Relaxed structures from a DFT study of the gas-phase protolysis MoOCl3 + N2H4 → MoO(NH2NH)Cl2 + HCl

They can include metastable forms and fragments. Learned potentials proposed many of the starting structures.

A free molecule (2 Cl, 3 H, 1 Mo, 2 N and 1 O atoms, doublet), relaxed in ωB97X-D3(BJ):
9
pbc="F F F"
Mo 0.046 -0.878 -0.472
Cl -1.427 -0.814 -2.227
Cl 1.939 -0.3 -1.657
N -0.986 0.432 0.613
H -1.425 1.229 0.16
N 0.374 0.679 0.926
H 0.806 1.528 0.572
H 0.593 0.514 1.903
O 0.08 -2.389 0.182

An intermediate (3 Cl, 4 H, 1 Mo, 2 N and 1 O atoms, doublet), relaxed in ωB97X-D3(BJ):
11
pbc="F F F"
Mo 0.514 -0.677 -1.015
Cl -0.479 -0.151 -2.994
Cl 2.617 0.016 -1.543
Cl -1.171 -0.8 2.572
O 0.485 -2.29 -0.768
N 0.435 0.547 0.687
H 0.852 1.474 0.715
H 0.257 0.081 1.65
N -0.852 0.471 0.085
H -1.229 1.352 -0.255
H -1.43 -0.023 0.865
